Calculated properties

Crystal; Case; Theory; Remark; Result
BuNH2 adsorbed on Si(100)-(2×1), with one Cl on each dimer atom; coverage 0.85 per nm², intact; r2SCAN+rVV10; -; "sum of the net atomic Bader charges over the adsorbate 0.04 e; vacuum level shift upon adsorption -0.98 eV"
Ti(C5Me5)(OMe)3 adsorbed on hydroxylated α-Al2O3(0001), with 15.3 bridging OH per nm²; undissociated, 0.73 molecules/nm²; r2SCAN+rVV10; -; "sum of the net atomic Bader charges over the adsorbate 0.01 e; vacuum level shift upon adsorption -0.23 eV"
Mo(NH2)(CO) on Mo/N-terminated β-Mo2N(001); -; rev-vdW-DF2; -; "Bader net charge Q_ads -0.58 e; ΔΦ_ads at an area of 1.08 nm² per adsorbate -0.31 eV; highest-frequency harmonic mode of the adsorbate 3428 1/cm"
atomic Br coadsorbed with 8.9 preadsorbed C atoms per nm² on Mo(110); surface cell area 1.12 nm²; rev-vdW-DF2; "the surface itself rearranges; the layer rearranges into a lower form than its reference; the layer has a lower arrangement that the search missed; may include a further rebuilding of the surface"; "Bader net charge Q_ads -0.49 e; work-function difference between the surface with and without the adsorbate -0.08 eV; highest-frequency harmonic mode of the adsorbate 162 1/cm"
Ni(CH3N(CH3)CH2CHN(CH3)CH3) adsorbed on Al/Ni-terminated NiAl(110); -; rev-vdW-DF2; -; "Bader net charge Q_ads -0.47 e; ΔΦ_ads at an area of 0.94 nm² per adsorbate -2.00 eV; highest-frequency harmonic mode of the adsorbate 3036 1/cm"
GaMe3 adsorbed on 4H-SiC(0001), with one OH on each top Si atom; undissociated, 1.02 molecules/nm²; r2SCAN+rVV10; an idealized termination; "sum of the net atomic Bader charges over the adsorbate 0.01 e; vacuum level shift upon adsorption 0.19 eV"
atomic F adsorbed on Ru(0001) precovered with 5.9 I per nm²; 1.02 nm² cell; rev-vdW-DF2; -; "Bader net charge Q_ads -0.64 e; work-function difference between the surface with and without the adsorbate 0.17 eV; highest-frequency harmonic mode of the adsorbate 460 1/cm"
atomic O on the Si-terminated WSi2(112) surface (tetragonal phase); -; rev-vdW-DF2; the surface itself rearranges; "Bader net charge Q_ads -1.62 e; ΔΦ_ads at an area of 1.24 nm² per adsorbate 0.02 eV; highest-frequency harmonic mode of the adsorbate 580 1/cm"